Crystal; Case; Method; Remark; Nuclear quadrupole coupling constant C_Q of ⁶⁷Zn [MHz]
amorphous InGaZnO4; "Zn atom (bonded to 4 O; 3.18 Å from the defect) at an O vacancy (charge 0; the missing O was bonded to 1 In, 1 Ga and 2 Zn; nearest metals Ga at 1.8 Å, In at 2.3 Å, Zn at 2.5 Å, Zn at 2.5 Å and Zn at 3.2 Å)"; HSE06 on r2SCAN geometries; "such values missed their lab check; a learned potential made the glass"; 15.8